DFT results

crystal	symmetry	theory	average volume per atom [A^3/atom]
AgLiB2S5	#20	r²SCAN	20.5